Computed values

Compound  Space group  Method  Result
Cr3Se8  R-3  r2SCAN  μ_Cr 2.84 μB
CsRb2UF6  R3  r2SCAN+U  μ_U 2.46 μB